First-principles data

Compound & Space group & Case & Theory & Remark & Result \\
\hline
Ga5P4Sb & R3m & at 3 GPa & DFT (PBEsol) & - & wavenumber of the lowest-lying optical phonon at the Brillouin zone centre (negative if imaginary) 37.24 cm^-1 \\
MgCd3S2Se2 & R3m & - & DFT (PBEsol) & - & Debye temperature from elastic constants 211.8 K \\
CdHgTe2 & Pmm2 & - & HSE06 hybrid DFT & - & formation energy -0.4 eV atom⁻¹ \\
PbGe4SiN8 & R3m & - & DFT (PBEsol) & doubtful & average high-frequency dielectric constant 7.582; isotropic average of the lattice thermal conductivity tensor at 300 K 12.53 W/(m K); lattice thermal conductivity perpendicular to the c axis at 300 K 11.16 W/(m K); lattice thermal conductivity κL along c at 300 K 15.28 W/(m K); κl,avg (300 K, no isotope scattering) 12.76 W/(m K); orientationally averaged refractive index in the long-wavelength limit 2.754 \\